With DFT-PBEsol, we obtain for Zr2GeIrTe2 in P-4m2 a shear modulus of 48 GPa and a Young modulus of 125 GPa. Calculations on PtNi5Mg3 in R-3m, no. 166 with DFT-r2SCAN yield a shear modulus of 65 GPa and a Young modulus of 169 GPa.